* ordered Sn0.6Si0.3Ge0.1 [R3m]: PBEsol enthalpy of formation 0.1 eV per atom
* Hg2PbSSe2 [P3m1]: LDA (remark: doubtful: it includes the strain energy of another functional's geometry) enthalpy of formation -0.2 eV per atom